| crystal | symmetry | functional | alloy formation enthalpy from the R-3 parent compounds NaNbO3 and LiNbO3 [meV atom⁻¹] |
|---|---|---|---|
| Li1 Na1 Nb2 O6 | No. 146 | PBEsol | 9.122 |